| Formula | Case | Functional | Remark | Closest W-Al separation at the solute atom [Å] | Closest W-Cu separation at the solute atom [Å] | Closest W-N separation at the solute atom [Å] | Bader charge of the W solute [e] | Voronoi polyhedral volume of the W solute atom [Å³] |
|---|---|---|---|---|---|---|---|---|
| tungsten substituting for copper at the coincidence interface between Al-terminated θ-CuAl₂(001) and N-terminated WC-type TaN(0001) | most stable site, one solute atom per 1.08 nm², matched at 3:15 surface cells, rotated by 15°, TaN strained by 0.1% and -3.7% | DFT (r2SCAN) | an idealized interface, with no sites tried inside the TaN | 2.58 | 2.59 | 3.40 | -2.02 | 14.6 |